crystal & system & theory & remark & result \\
\hline
Al1 N1 & substitutional Re on the Al site (Re$_{Al}$) & G₀W₀@r2SCAN + r2SCAN relaxation energies & spin-orbit coupling matters here, and is left out; less sure for a partly filled d or f shell; the host's gap may be too narrow; not converged with the cell's size; not checked against measurements & ε(0/+) − E$_v$ 3.61 eV \\
α-AlF$_3$ & substitutional Ru on the Al site (Ru$_{Al}$) & DD-RSH-CAM & less sure for a partly filled d or f shell; the host's gap may be too wide & ε(2−/−) − E$_v$ 14.74 eV; E$_c$ − ε(2−/−) 0.77 eV \\